DFT results

crystal; symmetry; system; method; result; lab value
cubic cadmium sulfide; F4̄3m, No. 216; -; Stillinger-Weber (force field); "longitudinal acoustic velocity (polycrystalline average) 4.913 km s⁻¹; transverse elastic wave velocity in the polycrystal 2.937 km s⁻¹; Debye temperature derived from elastic moduli 331.6 K"; "CdS (hexagonal, P63mc): Debye temperature 215 K; CdS (hexagonal, point group 6mm, P63mc): longitudinal speed of sound 4500 m/s (single crystal, extensional mode), transverse speed of sound 1800 m/s (single crystal, shear mode)"
S2 Ta1 Te2 W1; P3m1, No. 156; -; r²SCAN+rVV10; "ρ_calc 8.396 g/cm3; mean nearest-neighbour distance 2.549 Å; length of lattice vector a 3.425 Å; c-axis length 13.32 Å; ⟨dNN⟩ (Ta site, 3-fold coordination) 2.449 Å"; -
InAl3P2Sb2; Amm2; -; DFT (PBEsol); "transverse elastic wave velocity in the polycrystal 2.819 km s⁻¹; Debye temperature derived from elastic moduli 316.8 K"; -
F1 O4 S1 Tl3; P4̄3m, No. 215; -; r2SCAN meta-GGA; lowest ω_opt(Γ) (< 0 if imaginary) -60.87 cm^-1; -
Nb1 Si2 Ti1; Pmn2₁, No. 31; -; r2SCAN meta-GGA; "λ 0.378; electronic MFP λe (T = 300 K) 6.038 nm"; -
Ge1 Sr1 Te2; R3̄m, No. 166; lattice fixed to that of CaGeTe₂; HSE06 hybrid DFT; computed Eg 2.06 eV; -
ordered Ti₀.₇₅Zr₀.₂₅; P6̄m2, No. 187; -; HSE06 hybrid DFT; cell volume per atom 18.7 Å^3/atom; -
Pb3Se2Te; P-3m1; -; B3LYP+SOC; computed Eg 0.53 eV; -